First-principles data

Within HSE06-D3(BJ)//r2SCAN+rVV10 with a CCSD(T) cluster correction, the etch step (*N)SiF3 + HF(g) + HF(g) → *NH + HF(g) + SiF4(g) (HF breaking the last Si-N back bond, with a second HF as the proton's relay; once the site has reacted with 2 HF; the site also has a dative bond to *NH2) on amorphous Si3N4 with 4.3 NH2 and 4.3 NH per nm² (at the Si that starts bonded to F at 1.61, F at 1.61, F at 1.63, N at 1.73 and N at 2.15 Å, whose 1.73 Å bond breaks, 1.16 nm² cell) (remark: not checked against measurements; its edge-sharing tetrahedra may be unusually reactive; one patch of a glass that a learned potential made; one site of one small amorphous model; the surface is metastable, as it has a lower form) is found to have a reaction energy (from the separated reactants to the separated products) of -0.51 eV.
Within HSE06, the (Mg_Al–Zr_Al) defect complex in aluminium nitride (charge -1, spin 1/2, about Cs symmetry, nucleus: Al with 4 N at 1.86 to 1.91 Å, 3.3 Å from the atom with the most spin, mean of 2 alike) (remark: the isotropic part lacks core polarization) is found to have an isotropic ²⁷Al hyperfine coupling a of 11.3 MHz and an axial ²⁷Al hyperfine coupling b (A∥ = a + 2b) of 1.21 MHz.
the aqueous cleavage of the Si-O bond of Si(OH)2F-OSiH3 (a cluster model of SiO2) by HF (6 further explicit waters, etchant at 1 mol/L, associative path) was studied in ωB97M-V/SMD//B3LYP-D4 (remark: this method missed its lab check), where its Gibbs energy barrier at 25 °C (largest rise from the reactants or any minimum reached first) equals 33.9 kJ/mol, its log10 of the Eyring rate per bond in s⁻¹ (25 °C, 1 mol/L of etchant) equals 6.9 and its log10 of the second-order Eyring rate constant per bond in L mol⁻¹ s⁻¹ (25 °C, dilute limit) equals 6.9.
The removal of one surface atom as GeI4(g) on initially bare Ge(100), with buckled dimers (p(2×2)), after adsorbing 7.8 I per nm² (1.28 nm² cell) was studied in r2SCAN+rVV10 (remark: not checked against measurements; a rebuilt layer, which a real surface needn't reach; an upper bound), where its removal energy (at the easiest site found, with any ligands taken from the surface) equals 2.12 eV.
the wet-etch step in which aqueous HF2⁻ breaks the Si-O bond of SiH(OSiH3)2-OSiH3 (a cluster representing HSQ) (3 further explicit waters, etchant at 1 mol/L, an alternative to the lowest path found, associative path) was studied in r2SCAN-D4/SMD//B3LYP-D4 (remark: this method missed its lab check; rough, as a constrained structure stands in for a saddle), where its Gibbs energy barrier at 25 °C (largest rise from the reactants or any minimum reached first) equals 45.2 kJ/mol.
An O atom (bonded to 2 Hf at 1.99 to 2.66 Å and 1 Zr at 2.02 Å; 2.9 Å from the defect's centre; 3.1 Å into the orthorhombic Hf0.5Zr0.5O2 from the interface) at an O vacancy (charge 0; 4.5 Å into the orthorhombic Hf0.5Zr0.5O2 from the interface) in a stack of orthorhombic Hf0.5Zr0.5O2(100) film on an amorphous SiO2 substrate was studied in HSE06 ΔSCF (remark: atoms' shifts narrowly missed their lab check; one small model of the interface; the alloy is an ordered stand-in), where its core-level O 1s binding-energy shift (relative to the same atom without the defect) equals -0.15 eV.
Within r²SCAN, cleavage through a sheet of Al on Ru sites in the (0001) plane of Ru (P63/mmc) (7.9 Al per nm² or 1 per 2 primitive cells of the plane, neutral cell, cut between atomic planes 2.13 Å apart, with Al in the crystal before cleaving) (remark: r2SCAN probably overstates the clean faces' magnetism) is found to have a Bader charge of Al of 1.91 e, a shortest Al-Ru distance of 2.673 Å and an expansion normal to the sheet of 0.02 Å.
Ir_Ti in tetragonal barium titanium oxide (P4mm) was studied in DD-RSH-CAM (remark: the perfect host is probably unstable at 0 K; a further charge may be stable), where its highest stable charge equals 3 e and its lowest stable charge equals -1 e.